- monoclinic Al₆InN₈Y (Pm), substitutional mercury on the aluminum site (site 2 of 6), 1 out of 12: CAM-B3LYP net spin magnetic moment per cell 1 μB, maximum local spin moment 0.396 μB
- triclinic CuO₄Sr (P-1): r²SCAN+D3(BJ) average volume per atom 12.8 Å3/atom